Hf2Mn4Zn3C3 (Cmcm) by DFT-r2SCAN → maximum local moment m_max 2.63 μB, magnetization 0.00 T, Fermi-level spin polarization magnitude 0.00 %, energy of the lowest non-ferromagnetic order relative to the ferromagnetic state -45 meV per magnetic atom
SrAuSnF7 (P1) by DFT-r2SCAN → maximum local moment m_max 0.08 μB, magnetization 0.00 T, Fermi-level spin polarization magnitude 30 %
LaCo4Ru (Cmmm) by DFT-PBEsol → maximum local moment m_max 1.44 μB, magnetization 0.81 T, Fermi-level spin polarization magnitude 56 %, energy of the lowest non-ferromagnetic order relative to the ferromagnetic state 5 meV per magnetic atom
Fe4SnSe3S2 (P1) by r2SCAN+rVV10 → maximum local moment m_max 3.01 μB, energy of the lowest non-ferromagnetic order relative to the ferromagnetic state -343 meV per magnetic atom